Relaxed structures from a DFT study of Cr on Ge's site at the Lomer edge dislocation in Ge (Fd-3m)

They can include metastable forms and reference structures, such as a clean host or a free molecule. Learned potentials proposed many of the starting structures, and made any amorphous part.

The defect in the dipole's cell (CrGe559, charge -2, net moment 4 μB), relaxed in r2SCAN:
560
Lattice="19.962 -20.1924 -2.0262 19.9653 20.1924 1.9898 0 0 16.0607" pbc="T T T"
Ge 30.611 -4.795 -0.186
Ge 34.813 -4.945 -0.055
Ge 27.765 -0.554 -0.066
Ge 33.46 -0.549 -0.066
Ge 20.052 -18.035 -0.018
Ge 22.154 -16.591 -0.02
Ge 18.181 -16.539 -0.011
Ge 20.493 -12.269 -0.018
Ge 24.502 -12.271 -0.023
Ge 16.587 -12.215 -0.014
Ge 12.658 -12.092 -0.012
Ge 10.645 -10.768 -0.01
Ge 14.661 -10.768 -0.013
Ge 18.559 -10.795 -0.016
Ge 22.5 -10.818 -0.022
Ge 26.566 -10.847 -0.026
Ge 8.648 -6.776 -0.008
Ge 12.642 -6.774 -0.011
Ge 16.518 -6.61 -0.014
Ge 20.394 -6.491 -0.019
Ge 24.436 -6.442 -0.027
Ge 28.575 -6.306 -0.023
Ge 32.645 -6.308 -0.021
Ge 10.644 -5.477 -0.01
Ge 6.784 -5.268 -0.008
Ge 14.506 -5.267 -0.012
Ge 18.353 -5.058 -0.018
Ge 22.333 -5.032 -0.024
Ge 26.405 -4.945 -0.049
Ge 9.399 -1.312 -0.009
Ge 11.891 -1.312 -0.01
Ge 5.641 -0.821 -0.004
Ge 15.649 -0.82 -0.015
Ge 1.614 -0.743 -0.002
Ge 19.679 -0.743 -0.017
Ge 23.714 -0.686 -0.024
Ge 37.506 -0.684 -0.038
Ge 30.611 -3.266 1.889
Ge 28.24 -1.959 1.948
Ge 32.98 -1.958 1.944
Ge 19.68 -19.445 1.989
Ge 22.336 -15.157 1.988
Ge 18.363 -15.127 1.995
Ge 20.398 -13.694 1.991
Ge 24.424 -13.738 1.985
Ge 16.516 -13.586 1.994
Ge 10.646 -9.431 1.998
Ge 14.662 -9.428 1.995
Ge 18.56 -9.4 1.992
Ge 22.504 -9.364 1.985
Ge 26.569 -9.348 1.986
Ge 30.61 -9.33 1.979
Ge 8.633 -8.107 2
Ge 12.657 -8.106 1.996
Ge 16.586 -7.982 1.994
Ge 20.488 -7.92 1.989
Ge 24.503 -7.914 1.979
Ge 28.573 -7.831 1.971
Ge 10.645 -4.175 1.997
Ge 6.871 -3.905 2
Ge 14.421 -3.904 1.996
Ge 18.172 -3.639 1.989
Ge 22.157 -3.597 1.983
Ge 26.276 -3.493 1.968
Ge 34.944 -3.493 1.963
Ge 8.873 -2.6 1.998
Ge 12.418 -2.602 1.997
Ge 5.193 -2.22 2.003
Ge 16.098 -2.219 1.992
Ge 20.049 -2.154 1.988
Ge 24.073 -2.11 1.98
Ge 37.145 -2.108 1.966
Ge 8.277 1.972 2.002
Ge 13.015 1.973 1.995
Ge 4.11 2.114 2.006
Ge 17.183 2.114 1.991
Ge 21.203 2.158 1.988
Ge 25.139 2.228 1.989
Ge 36.084 2.231 1.98
Ge 28.84 2.588 1.965
Ge 32.382 2.586 1.965
Ge 10.645 3.243 1.998
Ge 6.305 3.497 2.002
Ge 14.985 3.497 1.995
Ge 19.099 3.603 1.992
Ge 23.075 3.651 1.993
Ge 26.836 3.895 1.98
Ge 34.384 3.896 1.977
Ge 30.612 4.164 1.975
Ge 8.622 7.832 2
Ge 12.671 7.832 1.997
Ge 16.754 7.921 1.994
Ge 20.763 7.923 1.989
Ge 24.668 7.977 1.983
Ge 28.598 8.098 1.981
Ge 10.646 9.342 1.995
Ge 14.687 9.346 1.996
Ge 18.754 9.374 1.992
Ge 22.697 9.398 1.985
Ge 26.594 9.422 1.983
Ge 24.738 13.582 1.984
Ge 20.861 13.702 1.99
Ge 16.821 13.751 1.992
Ge 22.902 15.133 1.986
Ge 18.922 15.161 1.987
Ge 20.046 -18.038 3.997
Ge 22.149 -16.593 3.993
Ge 18.169 -16.55 3.997
Ge 20.495 -12.266 3.997
Ge 24.5 -12.273 3.994
Ge 16.586 -12.215 4.002
Ge 12.658 -12.093 4.004
Ge 10.645 -10.768 4.005
Ge 14.66 -10.769 4.002
Ge 18.558 -10.795 4
Ge 22.502 -10.816 3.993
Ge 26.566 -10.848 3.992
Ge 8.647 -6.775 4.007
Ge 12.643 -6.774 4.003
Ge 16.52 -6.609 4.001
Ge 20.397 -6.491 3.995
Ge 24.433 -6.448 3.989
Ge 28.562 -6.306 3.977
Ge 32.658 -6.307 3.975
Ge 10.644 -5.477 4.005
Ge 6.783 -5.267 4.007
Ge 14.507 -5.267 4.003
Ge 18.356 -5.058 3.998
Ge 22.338 -5.032 3.992
Ge 26.404 -4.949 3.982
Ge 34.814 -4.95 3.976
Ge 30.609 -4.762 3.953
Ge 9.399 -1.312 4.005
Ge 11.892 -1.312 4.005
Ge 5.636 -0.823 4.011
Ge 15.654 -0.821 3.999
Ge 1.604 -0.746 4.012
Ge 19.688 -0.746 3.997
Ge 23.731 -0.696 3.991
Ge 37.49 -0.694 3.977
Ge 27.836 -0.564 3.975
Ge 33.386 -0.563 3.97
Ge 7.865 0.555 4.009
Ge 13.425 0.556 4.002
Ge 3.76 0.694 4.012
Ge 17.53 0.695 3.998
Ge 21.573 0.747 3.994
Ge 25.606 0.824 3.99
Ge 35.616 0.825 3.979
Ge 29.363 1.31 3.982
Ge 31.857 1.309 3.982
Ge 10.646 4.779 4.007
Ge 6.438 4.96 4.01
Ge 14.855 4.96 4.003
Ge 18.92 5.036 3.999
Ge 22.894 5.063 3.998
Ge 26.75 5.26 3.987
Ge 34.471 5.26 3.983
Ge 30.612 5.466 3.984
Ge 8.594 6.312 4.007
Ge 12.697 6.312 4.005
Ge 16.829 6.455 4.003
Ge 20.858 6.498 3.999
Ge 24.738 6.606 3.991
Ge 28.615 6.767 3.988
Ge 32.606 6.769 3.985
Ge 14.689 10.844 4.009
Ge 18.752 10.827 3.999
Ge 22.696 10.793 3.993
Ge 26.594 10.763 3.991
Ge 24.67 12.21 3.992
Ge 16.753 12.278 3.997
Ge 20.767 12.272 3.995
Ge 12.684 12.36 3.997
Ge 19.1 16.596 3.995
Ge 23.084 16.552 3.994
Ge 21.207 18.038 3.994
Ge 19.68 -19.445 6.005
Ge 22.333 -15.16 6.002
Ge 18.361 -15.128 6.002
Ge 20.397 -13.695 6.001
Ge 24.421 -13.742 5.998
Ge 16.516 -13.587 6.009
Ge 10.646 -9.431 6.013
Ge 14.662 -9.427 6.009
Ge 18.561 -9.399 6.007
Ge 22.505 -9.364 6.001
Ge 26.575 -9.339 5.997
Ge 30.609 -9.329 5.995
Ge 8.632 -8.107 6.015
Ge 12.657 -8.105 6.011
Ge 16.587 -7.981 6.008
Ge 20.49 -7.919 6.004
Ge 24.504 -7.913 5.999
Ge 28.586 -7.814 5.995
Ge 10.645 -4.175 6.013
Ge 6.87 -3.905 6.015
Ge 14.422 -3.904 6.011
Ge 18.175 -3.64 6.005
Ge 22.16 -3.599 6.002
Ge 26.276 -3.496 5.997
Ge 34.944 -3.496 5.992
Ge 30.611 -3.247 5.995
Ge 8.872 -2.6 6.013
Ge 12.418 -2.602 6.012
Ge 5.191 -2.221 6.018
Ge 16.099 -2.219 6.007
Ge 20.052 -2.154 6.005
Ge 24.076 -2.11 6.002
Ge 37.143 -2.11 5.988
Ge 28.243 -1.965 5.997
Ge 32.976 -1.965 5.993
Ge 8.275 1.972 6.016
Ge 13.016 1.972 6.009
Ge 4.105 2.112 6.02
Ge 17.186 2.113 6.006
Ge 21.209 2.154 6.002
Ge 25.158 2.216 6
Ge 36.062 2.217 5.99
Ge 28.839 2.593 5.995
Ge 32.382 2.592 5.995
Ge 10.645 3.241 6.013
Ge 6.303 3.496 6.016
Ge 14.987 3.496 6.01
Ge 19.104 3.6 6.005
Ge 23.085 3.642 6.002
Ge 26.837 3.901 5.996
Ge 34.382 3.902 5.993
Ge 30.611 4.168 5.995
Ge 8.622 7.831 6.016
Ge 12.672 7.83 6.013
Ge 16.755 7.919 6.012
Ge 20.762 7.926 6.004
Ge 24.669 7.977 5.999
Ge 28.6 8.097 5.997
Ge 10.646 9.341 6.011
Ge 14.689 9.343 6.014
Ge 18.753 9.375 6.006
Ge 22.697 9.398 6.001
Ge 26.595 9.421 5.998
Ge 24.736 13.582 5.999
Ge 16.824 13.744 6.007
Ge 20.858 13.701 6.004
Ge 22.899 15.133 6.001
Ge 18.917 15.161 6.003
Ge 20.05 -18.036 8.013
Ge 22.152 -16.593 8.009
Ge 18.179 -16.54 8.007
Ge 20.492 -12.269 8.011
Ge 24.5 -12.274 8.003
Ge 16.586 -12.215 8.016
Ge 12.658 -12.093 8.019
Ge 10.645 -10.769 8.02
Ge 14.661 -10.769 8.016
Ge 18.558 -10.795 8.014
Ge 22.5 -10.818 8.008
Ge 26.565 -10.85 8.001
Ge 8.647 -6.776 8.022
Ge 12.643 -6.774 8.018
Ge 16.52 -6.609 8.016
Ge 20.397 -6.491 8.011
Ge 24.433 -6.448 8.009
Ge 28.562 -6.306 8.014
Ge 32.658 -6.307 8.013
Ge 10.644 -5.477 8.021
Ge 6.783 -5.267 8.022
Ge 14.507 -5.267 8.018
Ge 18.356 -5.058 8.014
Ge 22.338 -5.032 8.012
Ge 26.404 -4.949 8.013
Ge 34.814 -4.95 8.008
Ge 30.609 -4.762 8.037
Ge 9.399 -1.312 8.021
Ge 11.892 -1.312 8.02
Ge 5.636 -0.823 8.026
Ge 15.654 -0.821 8.015
Ge 1.603 -0.747 8.029
Ge 19.688 -0.746 8.013
Ge 23.731 -0.695 8.012
Ge 37.489 -0.694 7.998
Ge 27.835 -0.564 8.019
Ge 33.385 -0.563 8.015
Ge 7.864 0.555 8.024
Ge 13.425 0.555 8.017
Ge 3.76 0.694 8.028
Ge 17.53 0.695 8.013
Ge 21.573 0.748 8.011
Ge 25.605 0.824 8.01
Ge 35.615 0.825 8
Ge 29.363 1.31 8.007
Ge 31.857 1.309 8.007
Ge 10.646 4.777 8.021
Ge 6.437 4.959 8.024
Ge 14.855 4.958 8.017
Ge 18.921 5.033 8.012
Ge 22.894 5.063 8.006
Ge 26.75 5.259 8.007
Ge 34.47 5.26 8.003
Ge 30.611 5.466 8.006
Ge 8.594 6.31 8.021
Ge 12.697 6.309 8.019
Ge 16.832 6.449 8.016
Ge 20.858 6.497 8.009
Ge 24.739 6.605 8.006
Ge 28.615 6.766 8.005
Ge 32.606 6.768 8.001
Ge 18.752 10.826 8.015
Ge 22.695 10.794 8.008
Ge 26.594 10.763 8.006
Ge 14.682 10.853 8.019
Ge 24.669 12.21 8.006
Ge 16.751 12.279 8.016
Ge 20.765 12.273 8.011
Ge 12.669 12.378 8.02
Ge 19.097 16.593 8.013
Ge 23.082 16.551 8.01
Ge 21.204 18.037 8.01
Ge 19.69 -19.444 10.02
Ge 22.336 -15.157 10.017
Ge 18.361 -15.129 10.02
Ge 20.396 -13.696 10.018
Ge 24.424 -13.738 10.013
Ge 16.516 -13.587 10.024
Ge 10.645 -9.432 10.028
Ge 14.662 -9.428 10.024
Ge 18.56 -9.4 10.022
Ge 22.503 -9.365 10.016
Ge 26.568 -9.35 10.006
Ge 30.609 -9.33 10.01
Ge 8.632 -8.107 10.03
Ge 12.657 -8.106 10.026
Ge 16.586 -7.982 10.023
Ge 20.487 -7.92 10.019
Ge 24.502 -7.915 10.018
Ge 28.571 -7.833 10.017
Ge 10.645 -4.175 10.028
Ge 6.871 -3.905 10.03
Ge 14.421 -3.904 10.026
Ge 18.172 -3.639 10.021
Ge 22.157 -3.596 10.02
Ge 26.276 -3.493 10.026
Ge 34.945 -3.493 10.022
Ge 8.873 -2.6 10.028
Ge 12.417 -2.602 10.027
Ge 5.193 -2.22 10.034
Ge 16.098 -2.219 10.023
Ge 20.049 -2.154 10.022
Ge 24.073 -2.109 10.023
Ge 37.145 -2.109 10.009
Ge 28.239 -1.958 10.045
Ge 32.979 -1.959 10.042
Ge 8.276 1.972 10.031
Ge 13.015 1.972 10.024
Ge 4.108 2.113 10.035
Ge 17.183 2.114 10.02
Ge 21.203 2.157 10.017
Ge 25.138 2.229 10.01
Ge 36.083 2.229 10
Ge 28.84 2.588 10.025
Ge 32.381 2.585 10.025
Ge 10.645 3.241 10.028
Ge 6.304 3.496 10.031
Ge 14.985 3.496 10.024
Ge 19.1 3.601 10.02
Ge 23.075 3.651 10.011
Ge 26.836 3.896 10.013
Ge 34.384 3.895 10.01
Ge 30.611 4.164 10.014
Ge 8.622 7.83 10.028
Ge 12.671 7.83 10.026
Ge 16.755 7.919 10.02
Ge 20.763 7.923 10.018
Ge 24.669 7.977 10.014
Ge 28.598 8.098 10.012
Ge 10.646 9.34 10.03
Ge 14.688 9.343 10.023
Ge 18.754 9.373 10.022
Ge 22.697 9.397 10.015
Ge 26.594 9.422 10.013
Ge 24.736 13.582 10.014
Ge 16.824 13.744 10.027
Ge 20.858 13.701 10.02
Ge 22.899 15.133 10.018
Ge 18.917 15.161 10.023
Ge 30.61 -3.266 10.101
Ge 20.052 -18.033 12.028
Ge 22.154 -16.591 12.024
Ge 18.175 -16.544 12.028
Ge 20.493 -12.269 12.027
Ge 24.502 -12.272 12.021
Ge 16.587 -12.215 12.032
Ge 12.659 -12.093 12.034
Ge 10.645 -10.769 12.035
Ge 14.661 -10.768 12.032
Ge 18.559 -10.795 12.03
Ge 22.5 -10.818 12.023
Ge 26.566 -10.847 12.019
Ge 8.648 -6.776 12.037
Ge 12.642 -6.774 12.033
Ge 16.518 -6.61 12.031
Ge 20.394 -6.491 12.026
Ge 24.434 -6.442 12.023
Ge 28.572 -6.31 12.01
Ge 32.642 -6.306 12.011
Ge 10.644 -5.477 12.036
Ge 6.784 -5.267 12.038
Ge 14.505 -5.267 12.033
Ge 18.352 -5.058 12.029
Ge 22.332 -5.033 12.028
Ge 26.404 -4.946 12.043
Ge 34.811 -4.945 12.039
Ge 9.399 -1.312 12.036
Ge 11.891 -1.312 12.035
Ge 5.64 -0.822 12.041
Ge 15.649 -0.82 12.03
Ge 1.613 -0.743 12.043
Ge 19.678 -0.743 12.028
Ge 23.714 -0.685 12.027
Ge 37.505 -0.685 12.014
Ge 7.867 0.556 12.039
Ge 13.422 0.556 12.032
Ge 3.766 0.695 12.043
Ge 17.524 0.696 12.028
Ge 21.563 0.749 12.024
Ge 25.581 0.844 12.01
Ge 35.639 0.844 12
Ge 29.356 1.278 12.025
Ge 31.864 1.277 12.025
Ge 10.646 4.779 12.035
Ge 6.438 4.96 12.038
Ge 14.854 4.96 12.032
Ge 18.919 5.036 12.027
Ge 22.894 5.062 12.024
Ge 26.749 5.258 12.021
Ge 34.471 5.258 12.017
Ge 30.611 5.469 12.019
Ge 8.594 6.312 12.037
Ge 12.697 6.312 12.034
Ge 16.829 6.454 12.03
Ge 20.859 6.496 12.026
Ge 24.738 6.605 12.021
Ge 28.613 6.766 12.019
Ge 32.608 6.768 12.016
Ge 14.688 10.844 12.029
Ge 18.752 10.826 12.03
Ge 22.695 10.793 12.023
Ge 26.594 10.762 12.021
Ge 24.67 12.21 12.021
Ge 16.752 12.278 12.036
Ge 20.767 12.272 12.027
Ge 12.682 12.361 12.044
Ge 19.1 16.596 12.032
Ge 23.084 16.552 12.026
Ge 21.207 18.038 12.027
Ge 27.762 -0.551 12.057
Ge 33.457 -0.552 12.055
Ge 30.603 -4.796 12.174
Ge 19.691 -19.443 14.036
Ge 22.337 -15.157 14.033
Ge 18.362 -15.129 14.036
Ge 20.396 -13.696 14.034
Ge 24.425 -13.738 14.029
Ge 16.516 -13.587 14.039
Ge 10.645 -9.431 14.043
Ge 14.662 -9.427 14.04
Ge 18.56 -9.399 14.037
Ge 22.503 -9.365 14.031
Ge 26.572 -9.344 14.027
Ge 30.609 -9.323 14.025
Ge 8.632 -8.107 14.045
Ge 12.657 -8.106 14.041
Ge 16.586 -7.981 14.039
Ge 20.488 -7.919 14.034
Ge 24.502 -7.915 14.029
Ge 28.572 -7.822 14.025
Ge 10.646 -4.175 14.043
Ge 6.875 -3.905 14.045
Ge 14.418 -3.905 14.041
Ge 18.161 -3.639 14.036
Ge 22.128 -3.593 14.032
Ge 26.234 -3.439 14.027
Ge 34.987 -3.437 14.023
Cr 30.614 -3.058 14.024
Ge 8.875 -2.6 14.044
Ge 12.416 -2.601 14.043
Ge 5.201 -2.22 14.049
Ge 16.091 -2.218 14.038
Ge 20.031 -2.153 14.035
Ge 24.035 -2.113 14.032
Ge 37.184 -2.114 14.019
Ge 28.214 -1.974 14.023
Ge 33.007 -1.97 14.027
Ge 8.277 1.973 14.046
Ge 13.014 1.973 14.04
Ge 17.182 2.115 14.036
Ge 21.203 2.159 14.032
Ge 25.142 2.225 14.03
Ge 36.079 2.226 14.02
Ge 28.844 2.588 14.025
Ge 32.377 2.586 14.025
Ge 10.645 3.242 14.043
Ge 6.305 3.497 14.046
Ge 14.985 3.497 14.04
Ge 19.099 3.602 14.036
Ge 23.079 3.648 14.033
Ge 26.838 3.892 14.027
Ge 34.382 3.894 14.023
Ge 30.611 4.167 14.025
Ge 8.622 7.832 14.044
Ge 12.671 7.832 14.042
Ge 16.753 7.921 14.038
Ge 20.763 7.923 14.034
Ge 24.668 7.977 14.029
Ge 28.598 8.098 14.027
Ge 10.646 9.342 14.046
Ge 14.687 9.346 14.041
Ge 18.754 9.373 14.038
Ge 22.696 9.398 14.031
Ge 26.594 9.422 14.028
Ge 24.738 13.582 14.029
Ge 20.86 13.702 14.034
Ge 16.82 13.751 14.042
Ge 22.902 15.133 14.033
Ge 18.921 15.161 14.04
Ge 4.11 2.114 14.05
Ge 13.422 0.557 16.048
Ge 17.524 0.697 16.044
Ge 21.563 0.75 16.041
Ge 25.582 0.842 16.049
Ge 35.641 0.847 16.041
Ge 29.357 1.277 16.026
Ge 31.864 1.278 16.025
Ge 14.854 4.96 16.048
Ge 18.919 5.036 16.043
Ge 22.894 5.062 16.04
Ge 26.749 5.258 16.033
Ge 34.472 5.259 16.03
Ge 30.612 5.469 16.032
Ge 16.828 6.454 16.047
Ge 20.859 6.497 16.043
Ge 24.738 6.605 16.036
Ge 28.613 6.766 16.035
Ge 32.608 6.768 16.031
Ge 14.684 10.849 16.049
Ge 18.752 10.827 16.045
Ge 22.695 10.794 16.038
Ge 26.594 10.762 16.036
Ge 24.669 12.21 16.037
Ge 16.752 12.278 16.047
Ge 20.766 12.273 16.042
Ge 19.13 16.6 16.044
Ge 23.097 16.552 16.041
Ge 21.227 18.039 16.041
Ge 7.868 0.556 16.054
Ge 3.767 0.695 16.059
Ge 10.646 4.779 16.051
Ge 6.439 4.96 16.054
Ge 8.594 6.313 16.052
Ge 12.697 6.312 16.05
Ge 12.682 12.371 16.051
